Q: What does DD-PBE0 on HSE06 geometries give for the (V_Si–N_C) defect complex in 4H-silicon carbide (4H polytype, charge -2, spin 1/2, on the hexagonal site of C and the quasi-cubic site of Si, about C1 symmetry, nucleus: Si with 4 C at 1.83 to 1.90 Å, 1.83 Å from the atom with the most spin, the higher in isotropic coupling's size of 2 such)?
A: The net unpaired spin inside the atomic Voronoi polyhedron is 0.005 electrons.

Task: estimate the r2SCAN-D4/SMD//B3LYP-D4 result for the aqueous SiH3-F + H2O reaction (Si-F cleavage) (associative pathway in pure water, 3 extra explicit H2O) (remark: this method missed its lab check; the change with temperature is unreliable).
Answer: log₁₀(k_TST/s⁻¹) per bond (pure H₂O, 80 °C) 4.2 and log₁₀(k_TST/s⁻¹) per bond (pure H₂O, 160 °C) 4.4

Task: estimate the HSE06 hybrid DFT result for amorphous In-Hf-Zn oxide (In:Hf:Zn = 3:1:2) (remark: a learned potential made the glass; not checked against measurements; this method's gaps are too narrow, to judge by measurements on In-Ga-Zn oxides; larger cells give narrower gaps).
Answer: calculated energy gap including band-tail states 2.50 eV

Q: What does r2SCAN+rVV10 give for Al_Ge in triclinic ordered GeSe0.75S0.25 [P-1, triclinic] (ordered alloy, Wyckoff position 2i with 1 S and 2 Se neighbors at an average distance of 2.53 Å)?
A: The nearest-neighbour Al–S distance, charge state +1 is 2.27 Å, the off-centre displacement of the Al atom at charge +1 is 0.71 Å, the nearest-neighbour Al–S distance, charge state -1 is 2.39 Å and the off-centre displacement of the Al atom at charge -1 is 0.16 Å.

Task: estimate the HSE06 on r2SCAN geometries result for an O atom (bonded to 3 In; 3.37 Å from the defect) at an O vacancy (charge 0; the missing O was bonded to 4 In; nearest metals In at 1.7 Å, In at 2.3 Å, In at 2.6 Å, In at 2.7 Å and Ga at 3.4 Å) in amorphous phase of In-Ga-Zn-O with 10:1:1 cation stoichiometry (remark: such values missed their lab check; a learned potential made the glass; it may ionize in a larger cell).
Answer: C_Q(¹⁷O) 5.00 MHz

Q: What does r2SCAN on r2SCAN+rVV10 geometries give for a surface O atom (bonded to H, and to Ge of the adsorbate; accepting an H bond from O, donating an H bond to O; 0.6 Å above the adsorbate-free surface's top heavy atom) beside reacted GeH2 (turned into GeH3O (with OH from the slab, on Si)) on SiO2(101) (α-cristobalite, single SiOH: 4.9 nm⁻²) (surface concentration Γ = 0.61 nm⁻²) (remark: other products may be lower)?
A: The ground-state Bader charge of O is -1.26 e and the Bader atomic charge q(O) in the core-hole final state, hole charge counted is -0.81 e.

Q: What does DD-r2SCAN give for the (H_i–F_O) defect complex in baddeleyite-type hafnium oxide (O sublattice position coordinated by 3 Hf atoms, mean separation 2.08 Å, total spin magnetization 1 μB (charge state -1), 0 μB (charge state -2), metastable state of the -2 defect) (remark: one charge is never the lowest (negative U); the host also self-traps holes; such values missed their lab check)?
A: The 0 K emission peak width (FWHM) for capture of a VBM hole by the -2 charge state is 0.49 eV.

Task: estimate the ωB97M-V/C-PCM//B3LYP-D4 result for the aqueous cleavage of the Si-O bond of Si(OH)F2-OH by acid hydrolysis with H3O⁺ (3 further explicit waters, etchant at 1 mol/L, associative path) (remark: this method missed its lab check; in ωB97M-V/SMD it lies below a neighboring minimum, so is no barrier from that side; probably too high, as the hydronium must stay beside the bond).
Answer: ΔG of TS2 vs. separated reactants (H transfer, 25 °C) 61.7 kJ mol⁻¹ and ΔG‡ for H transfer via TS3 measured from the separated reactants at 25 °C 61.3 kJ mol⁻¹

Task: estimate the harmonic transition-state theory on RPBE//rev-vdW-DF2 result for the reaction PH3* → PH2* + H* on Si-terminated IrSi(011) (axes b < a < c) (remark: the saddle has no imaginary mode on a rigid slab).
Answer: log10(k1/s⁻¹), forward step, T = 200 °C 9.7, log10(k1/s⁻¹), forward step, T = 300 °C 10.2, log10(k1/s⁻¹), forward step, T = 400 °C 10.5, log10 of the reverse rate coefficient in s⁻¹ per surface site at 300 °C, for unit coverages of the reacting species 5.2 and log10 of the fraction of gas-phase collisions with the surface that lead to reaction at 300 °C -1.4

Q: What does ωB97X-D3(BJ) give for gas-phase ligand exchange between WOF4 and BH3 to form WH(O)F3 and BH2F?
A: The r(W–F) of the reacting bond in the first reactant is 1.85 Å, the Mayer bond order of the reacting W-F bond in the first reactant is 1.02, the q_Hirshfeld(W) in the first reactant is 1.01 e, the reacting B-H bond distance in reactant 2 is 1.20 Å, the Mayer bond order of the second reactant's reacting boron–hydrogen bond is 0.98 and the B Hirshfeld charge (reactant 2) is 0.18 e.

Q: What does r2SCAN meta-GGA give for the Cl_O defect in a-In-Ga-Zn-O with a cation ratio of In:Ga:Zn = 2:1:2 (at the oxygen site bound to zinc at 2.03 and 2.08 Å and to indium at 2.11 and 2.25 Å prior to defect formation) (remark: a learned potential made the glass; not checked against measurements; one site in one model; includes a lasting rearrangement of the glass)?
A: The O vacancy filling energy relative to ½Cl2 (q = 0 empty, q = +1 filled, EF at the CBM, negative if exothermic) is -3.28 eV and the O vacancy filling energy relative to ½Cl2 (q = +2 empty, q = +1 filled, EF at the CBM, negative if exothermic) is -2.40 eV.

Q: What does r2SCAN meta-GGA give for cubic gallium arsenide [F-43m, cubic] ([110] compression with full transverse and shear relaxation) (remark: past the first instability in r2SCAN)?
A: The frequency of the softest non-translational phonon mode in a small supercell under 16% compressive strain (negative values denote imaginary modes) is 0.80 THz.